formula & symmetry & system & functional & result \\
\hline
ZrSn$_{3}$S$_{8}$ & Cm, monoclinic & - & r²SCAN+D3(BJ) & lattice parameter along the a axis 6.339 angstrom; unit cell dimension b 3.667 angstrom; cell length c 23.73 angstrom; crystallographic density D$_{x}$ 4.237 g/cm3; average nearest-neighbour interatomic distance 2.565 angstrom; mean interatomic distance between zirconium and its 6 nearest neighbouring atoms 2.561 angstrom \\
ScNbSi & I4/mmm, tetragonal & - & DFT-r2SCAN & lattice parameter along the a axis 3.875 angstrom; cell length c 14.77 angstrom; crystallographic density D$_{x}$ 4.972 g/cm3; average nearest-neighbour interatomic distance 2.769 angstrom; closest atom–atom distance 2.740 angstrom \\
IrPtSi$_{4}$ & Fddd, orthorhombic & Sb$_{Si}$, 1 in 16 & DFT-r2SCAN & lattice parameter along the a axis 8.161 angstrom; unit cell dimension b 8.217 angstrom; cell length c 11.49 angstrom; ⟨d⟩ from the doped site to its 10 NNs 2.817 angstrom; volumetric strain based on volume per atom 3.075 % \\
Ta$_{4}$RhCo & P4/mcc, tetragonal & - & DFT-r2SCAN & lattice parameter along the a axis 6.181 angstrom; cell length c 5.068 angstrom \\
Ga$_{3}$SeS$_{2}$ & - & 2D sheet & DFT-r2SCAN & lattice parameter along the a axis 3.663 angstrom; unit cell dimension b 19.02 angstrom; out-of-plane distance between the outermost atoms 4.703 angstrom \\
YMoN$_{3}$ & P2$_{1}$/m, monoclinic & - & DFT-HSE06 & lattice parameter along the a axis 5.543 angstrom; unit cell dimension b 3.654 angstrom; cell length c 7.976 angstrom; crystallographic density D$_{x}$ 4.955 g/cm3; average nearest-neighbour interatomic distance 1.929 angstrom; conventional-cell β 109.8 deg \\
Sc$_{5}$Sb$_{4}$Te & I4/mmm, tetragonal & - & DFT-r2SCAN & lattice parameter along the a axis 4.164 angstrom; cell length c 29.45 angstrom; crystallographic density D$_{x}$ 5.459 g/cm3; average nearest-neighbour interatomic distance 2.919 angstrom; mean interatomic distance between antimony and its 6 nearest neighbouring atoms 2.940 angstrom \\
Sc$_{4}$As$_{3}$Se & Cmmm, orthorhombic & - & DFT-r2SCAN & lattice parameter along the a axis 7.740 angstrom; unit cell dimension b 10.94 angstrom; cell length c 3.867 angstrom \\
Ga$_{5}$Al$_{3}$N$_{7}$P & Cm, monoclinic & In$_{Al}$ (site 2 of 3), 1 in 6 & DFT-r2SCAN & lattice parameter along the a axis 12.10 angstrom; unit cell dimension b 3.262 angstrom; cell length c 11.28 angstrom; ⟨d⟩ from the doped site to its 4 NNs 2.154 angstrom; volumetric strain based on volume per atom 2.427 % \\
Rb$_{2}$TaSCl$_{5}$ & I4mm, tetragonal & - & DFT-r2SCAN & lattice parameter along the a axis 7.039 angstrom; cell length c 10.44 angstrom \\
Mg$_{3}$Sc$_{2}$Ru & P4/mmm, tetragonal & - & DFT-r2SCAN & lattice parameter along the a axis 9.734 angstrom; cell length c 11.91 angstrom \\
Nb$_{4}$W$_{5}$Mo & P4/mmm, tetragonal & - & DFT-r2SCAN & lattice parameter along the a axis 3.208 angstrom; cell length c 16.11 angstrom \\
FePtCu & Imm2 & - & DFT-r2SCAN & lattice parameter along the a axis 2.710 angstrom; unit cell dimension b 3.671 angstrom; cell length c 7.918 angstrom; crystallographic density D$_{x}$ 13.26 g/cm3; average nearest-neighbour interatomic distance 2.626 angstrom; closest atom–atom distance 2.625 angstrom \\
AgNCO & P2$_{1}$/m, monoclinic & W$_{Ag}$, 1 in 8 & r²SCAN+D3(BJ) & lattice parameter along the a axis 3.252 angstrom; unit cell dimension b 6.148 angstrom; cell length c 5.754 angstrom; ⟨d⟩ from the doped site to its 2 NNs 2.090 angstrom; volumetric strain based on volume per atom 1.245 % \\
AuIn & P6$_{3}$/mmc, hexagonal & - & DFT-r2SCAN & lattice parameter along the a axis 4.283 angstrom; cell length c 5.630 angstrom \\
In2S3 & P-1 & - & DFT-PBEsol & lattice parameter along the a axis 3.893 angstrom; unit cell dimension b 6.380 angstrom; cell length c 9.435 angstrom \\
Rh$_{2}$NiAl & Fm$\bar{3}$m, cubic & Cu$_{Ni}$, 1 in 8 & DFT-PBEsol & lattice parameter along the a axis 5.883 angstrom; ⟨d⟩ from the doped site to its 8 NNs 2.570 angstrom; volumetric strain based on volume per atom 0.102 % \\
Ru2CoNiAl4 & P4/mmm & Pd substituting for Ru (site 1 of 2), 1 in 8 & DFT-PBEsol & lattice parameter along the a axis 4.130 angstrom; cell length c 5.819 angstrom; ⟨d⟩ from the doped site to its 8 NNs 2.582 angstrom; volumetric strain based on volume per atom 0.535 % \\
Mg$_{4}$CuGa & I422, tetragonal & In$_{Mg}$, 1 in 16 & DFT-r2SCAN & lattice parameter along the a axis 6.658 angstrom; cell length c 5.118 angstrom; ⟨d⟩ from the doped site to its 15 NNs 3.204 angstrom; volumetric strain based on volume per atom 0.183 % \\
Ba$_{2}$Nb$_{5}$O$_{9}$ & P4/mmm, tetragonal & Ru$_{Nb}$ (5-fold site), 1 in 10 & DFT-r2SCAN & lattice parameter along the a axis 4.168 angstrom; cell length c 12.22 angstrom; ⟨d⟩ from the doped site to its 5 NNs 2.102 angstrom; volumetric strain based on volume per atom -0.782 % \\
Ru$_{2}$Al$_{3}$ & I4/mmm, tetragonal & Li$_{Ru}$, 10% Li & DFT-r2SCAN & lattice parameter along the a axis 3.074 angstrom; cell length c 14.40 angstrom; ⟨d⟩ from the doped site to its 14 NNs 2.802 angstrom; volumetric strain based on volume per atom 0.667 % \\
RhCo4 & P-6m2 & Fe substituting for Co (site 1 of 5), 4.17% Fe & DFT-PBEsol & lattice parameter along the a axis 2.538 angstrom; cell length c 20.16 angstrom; ⟨d⟩ from the doped site to its 12 NNs 2.496 angstrom; volumetric strain based on volume per atom 0.176 % \\
Ti$_{2}$CrPt$_{9}$ & P4/mmm, tetragonal & Mo$_{Cr}$, 1 in 4 & DFT-r2SCAN & lattice parameter along the a axis 3.919 angstrom; cell length c 11.76 angstrom; ⟨d⟩ from the doped site to its 12 NNs 2.764 angstrom; volumetric strain based on volume per atom 0.313 % \\
Hf3Si3N8 & C2 & Ga substituting for Si (site 2 of 2), 1 in 6 & DFT-r2SCAN & lattice parameter along the a axis 9.469 angstrom; unit cell dimension b 7.317 angstrom; cell length c 6.583 angstrom; ⟨d⟩ from the doped site to its 4 NNs 2.041 angstrom; volumetric strain based on volume per atom 2.204 % \\